Calculated properties

At the r2SCAN level, Co2Si2Zr (space group I4/mmm) shows a mean phonon frequency (Zr) of 153 cm-1, a mean phonon frequency (Co) of 253 cm-1 and a mean phonon frequency (Si) of 376 cm-1.
At the r2SCAN level, silver chromium diselenide (AgCrSe2) (space group R3m) shows a percent change of axes for 1 percent of volume (a) of 0.41 and a percent change of axes for 1 percent of volume (c) of 0.17.
At the r2SCAN level, Cr3NRh (space group Pm-3m) (remark: without LO-TO splitting) shows a top optical phonon of 675 cm⁻¹.
According to r2SCAN, CaCu(AsO4)(OH) (space group P212121) (at 300 K) has a lattice thermal conductivity within one 100 nm grain (a) of 2.9 W/(m K), a lattice thermal conductivity within one 100 nm grain (b) of 2.4 W/(m K) and a lattice thermal conductivity within one 100 nm grain (c) of 1.7 W/(m K).
At the r²SCAN with spin–orbit coupling level, holes in HgGa4Sb4Te (space group R3m) (remark: The undoped crystal's own electrons and holes change the coefficient by 10 μV/K or more up to 10¹⁸ per cm³ at 300 K, up to 10¹⁹ at 600 K and up to 10¹⁹ at 900 K, and the second set's often at heavier doping and lower temperature too. Those values, of which some even have their sign reversed, hang on the gap, and on giving electrons and holes the same relaxation time. r2SCAN usually makes a gap too narrow. HSE06 gives these bands a gap of 0.34 eV) shows a highest power factor over relaxation time (300 K) of 2.4 ×10¹⁰ W/(m K² s), a highest power factor over relaxation time (600 K) of 8.1 ×10¹⁰ W/(m K² s) and a highest power factor over relaxation time (900 K) of 17 ×10¹⁰ W/(m K² s).
At the r²SCAN+rVV10 level, CuO4V (space group Imma) shows a vibrational free energy (50 K) of 76 meV/atom, a vibrational free energy (100 K) of 75 meV/atom, a vibrational free energy (200 K) of 67 meV/atom, a vibrational free energy (298 K) of 52 meV/atom, a vibrational free energy (600 K) of -26 meV/atom and a vibrational free energy (1000 K) of -184 meV/atom.
At the HSE06 with spin–orbit coupling level, electrons in Br6In2Zr (space group P4/mnc) shows a Seebeck coefficient at 600 K (doping 1e+18 per cm³) of -696 μV/K, a Seebeck coefficient at 600 K (doping 1e+19 per cm³) of -498 μV/K, a Seebeck coefficient at 600 K (doping 1e+20 per cm³) of -303 μV/K and a Seebeck coefficient at 600 K (doping 1e+21 per cm³) of -126 μV/K.
At the r²SCAN with spin–orbit coupling level, holes in PtSiTi (space group F-43m) (remark: The undoped crystal's own electrons and holes change the coefficient by 10 μV/K or more up to 10¹⁹ per cm³ at 900 K, and the second set's often at heavier doping and lower temperature too. Those values hang on the gap, and on giving electrons and holes the same relaxation time. HSE06 gives these bands a gap of 1.55 eV) shows a Seebeck coefficient at 900 K (doping 1e+18 per cm³) of 114 μV/K, a Seebeck coefficient at 900 K (doping 1e+19 per cm³) of 546 μV/K, a Seebeck coefficient at 900 K (doping 1e+20 per cm³) of 374 μV/K and a Seebeck coefficient at 900 K (doping 1e+21 per cm³) of 191 μV/K.
According to HSE06 with spin–orbit coupling, electrons in AgAlSe4Si (space group I-4) has a Seebeck coefficient at 600 K (doping 1e+18 per cm³) of -448 μV/K, a Seebeck coefficient at 600 K (doping 1e+19 per cm³) of -261 μV/K, a Seebeck coefficient at 600 K (doping 1e+20 per cm³) of -134 μV/K and a Seebeck coefficient at 600 K (doping 1e+21 per cm³) of -80 μV/K.
According to r²SCAN with spin–orbit coupling, holes in CaHf(BO3)2 (space group R-3) has a Seebeck coefficient at 900 K (doping 1e+18 per cm³) of 828 μV/K, a Seebeck coefficient at 900 K (doping 1e+19 per cm³) of 629 μV/K, a Seebeck coefficient at 900 K (doping 1e+20 per cm³) of 431 μV/K and a Seebeck coefficient at 900 K (doping 1e+21 per cm³) of 235 μV/K.
According to r²SCAN+rVV10, As2K3S8Sm (space group C2/c) (remark: without LO-TO splitting) has a top optical phonon of 456 cm⁻¹.
According to r²SCAN and r²SCAN+rVV10, ordered Sr0.5Ca0.5Se (space group R-3m) has a highest polar longitudinal frequency of 255 cm-1.
According to r²SCAN+U, Cl6CoNaRu (space group C2) has a mean on site force constant (Na) of 27 N/m, a mean on site force constant (Co) of 97 N/m, a mean on site force constant (Ru) of 286 N/m and a mean on site force constant (Cl) of 88 N/m.
At the r2SCAN level, F7K2RbZn2 (space group I4/mmm) (absolute temperature 300 K) shows a lattice thermal conductivity of 2.1 W/(m K), an isotopically pure lattice thermal conductivity of 2.1 W/(m K), a lattice thermal conductivity in 100 nm grains of 1.8 W/(m K), a lattice thermal diffusivity of 0.82 mm²/s, an isochoric heat capacity of 2.56 MJ/(m³ K) and a heat capacity weighted anharmonic linewidth percent of frequency of 6.0.
According to r²SCAN and HSE06, Br3Gd5O10Se2 (space group C2/m) has an electronic permittivity of 3.79, an ionic permittivity of 14.6, a refractive index of 1.95, a birefringence of 0.111, a reflectance below the gap of 0.103 and an electronic polarisability of 39.9 Å³ per formula unit.
At the r2SCAN level, La2MoSiO8 (space group P21/c) shows a mean on site force constant (La) of 178 N/m, a mean on site force constant (Mo) of 903 N/m, a mean on site force constant (Si) of 686 N/m and a mean on site force constant (O) of 248 N/m.